Computed values

HISS gives interstitial H near the a-HfO2/a-In2O3 interface (3.2 Å into the amorphous In2O3 from interface 1, bonded to 1 O at charge +1, bonded to 1 In at charge -1) (remark: one site in one model; one charge is only metastable; not converged with the cell's size; the same calculation in HSE06 missed its lab check) an Et − Ev (+1/-1), a-In2O3 of 4.08 eV.